DFT results

Crystal & Space group & System & Method & Result \\
\hline
Ta$_2$Pd$_9$Te & P4/mmm & niobium substitutional on tantalum (NbTa), substitution level 1/4 & r2SCAN+D3(BJ) & DOS within ~0.4 eV of E$_F$ 0.457 states/eV per atom \\
TiMo$_2$ & - & film with its surfaces parallel to the (110) planes, thickness of about 11 Å, with substitution of the outermost Ti by Ta & HSE06 & WF 4.7 eV \\